ordered PtS₁.₅Se₀.₅ (P2/m, No. 10), 2D form, 1 layer by rVV10 -> cleavage energy Ecl 0.47 J/m²
CoAl₄ intermetallic (I4/mmm, No. 139), neutral Al on the Co site (AlCo), 25-atom cell by r2SCAN meta-GGA -> average outward relaxation of the first-neighbor shell around the defect 0.065 angstrom, maximum host-atom displacement Δr_max 0.135 angstrom
Sc4AgZn2Al (R-3m) by r2SCAN meta-GGA -> ΔHf -0.41 eV per atom
Mn (elemental manganese) (Pm3̄n, No. 223), (110) surface, 8.5 Å film by DFT (PBEsol) (remark: doubtful) -> average nearest-neighbor distance ⟨dNN⟩ 2.262 angstrom, separation of the film's two opposite outermost atomic planes 7.852 angstrom, shortest nearest-neighbor distance 2.167 angstrom
Ga6 S1 Se5, 2D form by HISS (remark: doubtful) -> VBM depth below vacuum 6.62 eV
La₂Pd₅Si₂ (lanthanum palladium silicide) (P4/mmm, No. 123), neutral vacancy on the Pd sublattice (VPd) (12-fold site), 36-atom cell, from the pure elements by BEEF-vdW (remark: doubtful: it includes the strain energy of another functional's geometry) -> E_form 1.52 eV
CaAl₂Te₄ (calcium aluminum telluride) (Cccm, No. 66), Bi at the Te position (BiTe) (site 2 of 2), 1 in 16 by r2SCAN meta-GGA -> computed largest gap near EF 0.785 eV, computed energy gap between occupied and unoccupied states 0.429 eV
Cs2CrHg2Br4 (I4/mmm), Cd substituting for Hg, 1 in 8 by HSE06 hybrid DFT -> computed largest gap near EF 1.982 eV, computed energy gap between occupied and unoccupied states 1.982 eV, total magnetic moment per cell 16 μB, maximum local spin moment 3.676 μB
TaNi2Al5 (I4/mmm), (100) surface, 3.9 Å film by PET-OMat-S (machine-learned potential) -> γ_surf 1.72 J/m²
NiCdF6 (R-3), Ag substituting for Cd, 1 in 4 by WC -> total magnetic moment per cell 1 μB, maximum local spin moment 0.520 μB
Mg₂RuFeO₆ (magnesium ruthenium iron oxide) (R3, No. 146), neutral vacancy on the Mg sublattice (VMg) (site 1 of 2), 40-atom cell, from the pure elements by DFT (PBEsol) (remark: doubtful) -> E_form 5.58 eV
La₂IrRu₂Ni intermetallic (C2/m, No. 12) by r2SCAN meta-GGA -> ρ_calc 11.07 g/cc, average nearest-neighbor distance ⟨dNN⟩ 2.758 angstrom, lattice constant a 9.431 angstrom, lattice parameter b 5.103 angstrom, lattice parameter c 5.389 angstrom, angle β between the conventional lattice vectors a and c 122.3 °